DFT results

[r²SCAN] amorphous gallium zinc oxide with an atomic Ga:Zn ratio of 5:1, Ga atom (neighbours O at 1.80, 1.83, 1.86 and 1.87 Å; nearest metal Ga at 3.04 Å; 3.36 Å from the defect) at an O vacancy holding one H (charge 0; as H on metal; the missing O was bonded to 2 Ga and 1 Zn; nearest metals Ga at 1.6 Å, Zn at 2.1 Å, Ga at 2.8 Å, Ga at 3.1 Å and Ga at 3.2 Å) (remark: not checked against measurements; a learned potential made the glass; this method's Ga and In couplings were 30 to 70% too small in two measured radicals; the isotropic part lacks core polarization; this form is never the stable one in HSE06): a_iso for ⁶⁹Ga = 112 MHz, principal ⁶⁹Ga hyperfine coupling constant of smallest magnitude = 108 MHz, ⁶⁹Ga hyperfine tensor eigenvalue of second-largest magnitude = 108 MHz, gallium-69 principal hyperfine parameter A of largest magnitude = 119 MHz